DFT results

With r²SCAN+U, we obtain for cubic BaLaFeTiO6 (No. 216) a number of 5p electrons per barium atom in filled states of 5.9, an occupied Ba 5p band centre relative to the VBM of -10.14 eV, a number of 5d electrons per lanthanum atom in filled states of 1.1, an occupied La 5d band centre relative to the VBM of -2.79 eV, a number of 4f electrons per lanthanum atom in filled states of 0.2 and an occupied La 4f band centre relative to the VBM of -1.84 eV.